Simulation summary

crystal  symmetry  system  functional  remark  result
ordered Sn0.2Ge0.8Se0.4Te0.6  Cm, no. 8  (010) face, 4.1 Å film  DFT-PBEsol  -  surface energy 0.28 J/m²
anatase HfO2  -  (001) face, 5.2 Å film  SevenNet-0 (machine-learned potential)  -  surface energy 1.22 J/m²
Janus SnSSe  P3m1, no. 156  sheet, 1 layer  PBE+D3(BJ)  doubtful  ionization potential 5.99 eV
Ba2ZrSnO6  Fm-3m  Cl substituting for O, 1 in 24  DFT-PBEsol  doubtful: it includes the strain energy of another functional's geometry  substitution energy 5.32 eV
Ti2Pt2AlAs  Pmn2_1, no. 31  -  PET-OMAD-S (machine-learned potential)  without LO-TO splitting  highest zone-center phonon frequency 421 cm⁻¹
ordered ScTa0.5Nb0.5O4  C2, no. 5  -  SevenNet-0 (machine-learned potential)  -  volume 11.4 Å³ per atom
Ba2SnTiO6  Amm2, no. 38  Ti_{i}⁰ defect, 30-atom cell, from the pure elements  MACE-MPA-0+D3(BJ) (machine-learned potential)  -  formation energy 4.04 eV
ordered Cd0.375Zn0.625S  Pm, no. 6  -  DFT (LDA)  -  volume 20.6 Å³ per atom